| crystal | system | method | remark | E_des of the etch product [eV] |
|---|---|---|---|---|
| MnCl2(10-14) | reaction Mn(NH3)* + 2 Cl* → Mn vacancy + MnCl2(NH3)(g) at a top Mn atom (originally bonded to 5 Cl), 1.58 nm² cell | RPBE//r2SCAN+rVV10 | not checked against measurements | 0.91 |